P2Se (space group Pm); r2SCAN+rVV10; energy separation between the two highest valence bands 0.71 eV
C14H14BrNO3 (space group P-1); r2SCAN+rVV10; energy separation between the two highest valence bands 0.01 eV
C9H16O5S (space group P21); r2SCAN+rVV10; energy separation between the two highest valence bands 0.00 eV
C14H18Br2N2S2 (space group P-1); r2SCAN+rVV10; energy separation between the two highest valence bands 0.99 eV
Y5AgS8 (space group I-4); r2SCAN; energy separation between the two highest valence bands 0.69 eV
C8H11N3O3S (space group P-1); r2SCAN+rVV10; energy separation between the two highest valence bands 0.00 eV
Ba3In2TeO9 (space group P-3m1); r2SCAN; energy separation between the two highest valence bands 0.00 eV
K2CuTaS4 (space group Fddd); r2SCAN+rVV10; energy separation between the two highest valence bands 0.00 eV
C12H32Au2Cl8N2O6 (space group P-1); r2SCAN+rVV10; energy separation between the two highest valence bands 0.07 eV
CdTi(PO4)2 (space group C2/m); r2SCAN; energy separation between the two highest valence bands 0.39 eV
La2H2ICl3 (space group P3m1); r2SCAN+rVV10; energy separation between the two highest valence bands 0.00 eV
SrGaO(BO3) (space group Pbam); r2SCAN; energy separation between the two highest valence bands 0.00 eV
Sr2CaBr6 (space group P42/mnm); r2SCAN+rVV10; energy separation between the two highest valence bands 0.00 eV
GaRhSe3 (space group Pnma); r2SCAN+rVV10; energy separation between the two highest valence bands 0.00 eV
PdP4F12 (space group I-43m); r2SCAN+rVV10; energy separation between the two highest valence bands 0.00 eV
Pb3SnTe4 (space group P4/mmm); r2SCAN+rVV10; energy separation between the two highest valence bands 0.42 eV
SrTaO2N (space group Pc); r2SCAN; energy separation between the two highest valence bands 0.00 eV
CsNaZnBr4 (space group P21/m); r2SCAN+rVV10; energy separation between the two highest valence bands 0.10 eV
C10H16AgF6N4P (space group C2/c); r2SCAN+rVV10; energy separation between the two highest valence bands 0.62 eV
PbBi2MgO6 (space group R3); r2SCAN; energy separation between the two highest valence bands 0.08 eV
Rb2CeAg2S4 (space group C2/m); r2SCAN+rVV10; energy separation between the two highest valence bands 0.35 eV
Rb2MoO2F4 (space group Ama2); r2SCAN; energy separation between the two highest valence bands 0.00 eV
Rb2CeBr4Cl2 (space group C2/m); r2SCAN+rVV10; energy separation between the two highest valence bands 0.17 eV
RbLaHgTe3 (space group Cmcm); r2SCAN+rVV10; energy separation between the two highest valence bands 0.03 eV